crystal & symmetry & system & method & result & measured \\
\hline
Ge$_2$AsP & Aem2, No. 39 & 2/2 SL & DFT-r2SCAN & electronic DOS in a window of about ±0.4 eV centered on the Fermi energy 0.230 states/eV per atom & - \\
Ta$_3$Al & Cmcm, No. 63 & - & DFT-PBEsol & electronic DOS in a window of about ±0.4 eV centered on the Fermi energy 0.610 states/eV per atom & - \\
HfTi$_2$AlN & Cmcm, No. 63 & - & HISS & electronic DOS in a window of about ±0.4 eV centered on the Fermi energy 0.360 states/eV per atom & - \\
LuScMn$_2$Ru$_2$Si$_4$ & C222, No. 21 & - & optPBE-vdW & electronic DOS in a window of about ±0.4 eV centered on the Fermi energy 0.517 states/eV per atom; DOS spin polarization near E$_F$ -8.66 %; largest atomic spin magnetic moment 2.533 Bohr magnetons & - \\
Y$_3$Sc$_3$Zn$_2$N$_2$ & R$\bar{3}$m, No. 166 & 1/1 SL & r2SCAN-L & electronic DOS in a window of about ±0.4 eV centered on the Fermi energy 0.784 states/eV per atom & - \\
Zr2CuAs2 & P63/mmc & - & AM05 & electronic DOS in a window of about ±0.4 eV centered on the Fermi energy 0.523 states/eV per atom & - \\
Ta$_2$Nb$_2$FePt & Cmmm, No. 65 & 2/2 SL & DFT-HSE06 & electronic DOS in a window of about ±0.4 eV centered on the Fermi energy 0.660 states/eV per atom & - \\
Ta$_5$VAu$_2$ & P$\bar{4}$m2, No. 115 & - & DFT-PBEsol & electronic DOS in a window of about ±0.4 eV centered on the Fermi energy 1.082 states/eV per atom; DOS spin polarization near E$_F$ 8.64 %; largest atomic spin magnetic moment 0.943 Bohr magnetons & - \\
Zr2Sn2S4Se3Te & P3m1 & 4 + 4 superlattice & r2SCAN+D3(BJ) & electronic DOS in a window of about ±0.4 eV centered on the Fermi energy 0.167 states/eV per atom & - \\
LaYOs$_4$ & Pmma, No. 51 & 2/2 SL & DFT-PBEsol & electronic DOS in a window of about ±0.4 eV centered on the Fermi energy 1.040 states/eV per atom; shear modulus (VRH average) 27.12 GPa; Young's modulus (Voigt–Reuss–Hill average) 77.97 GPa; ν (Hill average) 0.438; polycrystalline P-wave velocity 4.028 km/s; polycrystalline transverse sound velocity 1.343 km/s & - \\
Os$_4$Al & I4/m, No. 87 & - & DFT-PBEsol & electronic DOS in a window of about ±0.4 eV centered on the Fermi energy 0.940 states/eV per atom & - \\
HfV$_2$MoN$_2$ & Imm2, No. 44 & - & DFT-r2SCAN & electronic DOS in a window of about ±0.4 eV centered on the Fermi energy 0.589 states/eV per atom & - \\
dichromium boride & I4/mcm, No. 140 & - & mBEEF & electronic DOS in a window of about ±0.4 eV centered on the Fermi energy 0.754 states/eV per atom & - \\
Nb$_4$Te$_4$SeS & P2/m, No. 10 & 2/2 SL & GAM & electronic DOS in a window of about ±0.4 eV centered on the Fermi energy 0.401 states/eV per atom & - \\
CrFeSi$_2$ & Fm$\bar{3}$m, No. 225 & - & MS-PBEl & electronic DOS in a window of about ±0.4 eV centered on the Fermi energy 0.818 states/eV per atom; DOS spin polarization near E$_F$ -73.05 %; largest atomic spin magnetic moment 1.292 Bohr magnetons & - \\
MnCoSi & Pnma, No. 62 & - & optPBE-vdW & electronic DOS in a window of about ±0.4 eV centered on the Fermi energy 0.753 states/eV per atom; DOS spin polarization near E$_F$ -16.60 %; largest atomic spin magnetic moment 2.691 Bohr magnetons & ordered moment = 3 μB (TiNiSi type, for Mn, approximate) \\
NiAgIn$_4$ & P4/nbm, No. 125 & 1/1 SL & DFT-PBEsol & electronic DOS in a window of about ±0.4 eV centered on the Fermi energy 0.449 states/eV per atom & - \\
ZrV$_2$C & Cmcm, No. 63 & - & WC & electronic DOS in a window of about ±0.4 eV centered on the Fermi energy 0.847 states/eV per atom & - \\
Sc3Pt2 & P-3m1 & - & OFR2 & electronic DOS in a window of about ±0.4 eV centered on the Fermi energy 0.557 states/eV per atom & - \\
Mo3W3Ge2 & R32 & 1 + 1 superlattice & r2SCAN-L & electronic DOS in a window of about ±0.4 eV centered on the Fermi energy 0.484 states/eV per atom & - \\
Ta$_3$Nb$_3$Zn$_2$ & R32, No. 155 & 1/1 SL & WC & electronic DOS in a window of about ±0.4 eV centered on the Fermi energy 1.263 states/eV per atom & - \\
Ca2Co2SnSi & P4mm & 1 + 1 superlattice & DFT (LDA) & electronic DOS in a window of about ±0.4 eV centered on the Fermi energy 0.796 states/eV per atom & - \\
HfNbSe$_2$Te$_2$ & P3m1, No. 156 & - & rVV10 & electronic DOS in a window of about ±0.4 eV centered on the Fermi energy 0.484 states/eV per atom; shear modulus (VRH average) 22.01 GPa; Young's modulus (Voigt–Reuss–Hill average) 54.43 GPa; c$_{11}$ 91.41 GPa; c$_{12}$ 19.97 GPa; c$_{13}$ 14.27 GPa & - \\
MgRu$_2$CoC & P4/mmm, No. 123 & - & DFT-r2SCAN & electronic DOS in a window of about ±0.4 eV centered on the Fermi energy 0.886 states/eV per atom & - \\
Zr$_2$CuRh & Cmmm, No. 65 & 1/1 SL & DFT-PBEsol & electronic DOS in a window of about ±0.4 eV centered on the Fermi energy 0.942 states/eV per atom & - \\
Fe$_3$Ni & C2/m, No. 12 & - & DFT (LDA) & electronic DOS in a window of about ±0.4 eV centered on the Fermi energy 1.650 states/eV per atom; DOS spin polarization near E$_F$ 14.50 %; largest atomic spin magnetic moment 1.865 Bohr magnetons & - \\
HfNb$_2$ & Cmcm, No. 63 & - & r2SCAN+SOC & electronic DOS in a window of about ±0.4 eV centered on the Fermi energy 1.274 states/eV per atom & - \\
CrRu2Ga2 & I4/mmm & - & DFT-HSE06 & electronic DOS in a window of about ±0.4 eV centered on the Fermi energy 0.255 states/eV per atom; DOS spin polarization near E$_F$ 25.27 %; largest atomic spin magnetic moment 2.942 Bohr magnetons & - \\
Mg$_4$Ta$_2$Pd$_3$Pt$_3$ & Pmma, No. 51 & 2/2 SL & DFT-HSE06 & electronic DOS in a window of about ±0.4 eV centered on the Fermi energy 0.349 states/eV per atom & - \\
ZrTaV$_2$Ge$_2$ & P4mm, No. 99 & - & r2SCAN-L & electronic DOS in a window of about ±0.4 eV centered on the Fermi energy 0.481 states/eV per atom & - \\
Y4Zn2MgAl & P4/mmm & 1 + 1 superlattice & DFT-PBEsol & electronic DOS in a window of about ±0.4 eV centered on the Fermi energy 0.771 states/eV per atom & - \\
LaSc$_3$As$_4$ & Cmmm, No. 65 & - & rSCAN & electronic DOS in a window of about ±0.4 eV centered on the Fermi energy 0.121 states/eV per atom & - \\